{"formula": "PbSnSSe", "sg": "P4/mmm", "case": "+1% uniaxial strain along [110]", "xc": "LDA", "remark": "without LO-TO splitting", "highest zone-center phonon frequency [cm-1]": 118}